Formula, Symmetry, System, Functional, Result
rutile SnO2, P42/mnm, "Ge substituting for O, 6.25% Ge", DFT (r2SCAN), median of the optical transition energies 5.913 eV
SnSSe, Pmc21, -, rev-vdW-DF2, median of the optical transition energies 3.926 eV
zinc-blende BP, -, -, GW (G₀W₀@HSE06), median of the optical transition energies 7.232 eV
Mg2Pb3Se3Te2, Imm2, -, DFT (r2SCAN), median of the optical transition energies 3.059 eV
SiSTe, P2_1/c, -, rev-vdW-DF2, median of the optical transition energies 4.769 eV; direction-averaged hole mass m_h (harmonic mean) 1.316 m_0
CdAl4AsP3S, Pm, -, r2SCAN0, median of the optical transition energies 6.685 eV
ZrO2, Pnma, -, revPBE0, median of the optical transition energies 11.02 eV
MgAg2GeSe4, C2, -, r2SCAN-L, median of the optical transition energies 4.535 eV
Cs2NiBrCl5, I4mm, "I substituting for Cl (site 1 of 2), 5% I", DFT (r2SCAN), median of the optical transition energies 3.477 eV
ordered Hf0.5Zr0.5S2, C2/c, -, TASK, median of the optical transition energies 6.015 eV
ZnP2, Pna21, -, TASK, median of the optical transition energies 5.537 eV
Ca2MgTeS2, Immm, -, TASK, median of the optical transition energies 7.481 eV